First-principles data

formula  symmetry  system  functional  remark  top zone-centre optical mode [cm^-1]
rhombohedral Pb3Sn2SeTe4  No. 166  (11-20) in-plane biaxial strain of -0.8%  HSE  without LO-TO splitting  140
tetragonal Nb7Au  No. 123  -  optPBE-vdW  without LO-TO splitting  233
CaMgRh2C2  Fmmm  on the lattice of CaMgRh2N2  GGA-PBEsol  without LO-TO splitting  1006
rhombohedral Sn2Si3C4Ge  No. 160  under 3 GPa  PET-OMAD-S (machine-learned potential)  without LO-TO splitting  830
cubic SrNbOsGa  No. 216  -  DFT-LDA  without LO-TO splitting  219
tetragonal LaScNb2O8  No. 82  -  GGA-PBEsol  without LO-TO splitting  782
monoclinic potassium bisulfide  No. 11  -  GGA-PBEsol  without LO-TO splitting  2551
orthorhombic BePbS2  No. 26  -  r²SCAN  without LO-TO splitting  560
monoclinic LaCN2Br  No. 11  same cell size and shape as LaCN2Cl  GGA-PBEsol  without LO-TO splitting  2054
tetragonal Ti2TaSi2  No. 127  -  SevenNet-0 (machine-learned potential)  without LO-TO splitting  413
cubic LuRu3B  No. 221  same cell size and shape as HfRu3B  HSE  without LO-TO splitting  582
cubic CrAg3Se4  No. 215  -  PET-OMat-S (machine-learned potential)  without LO-TO splitting  269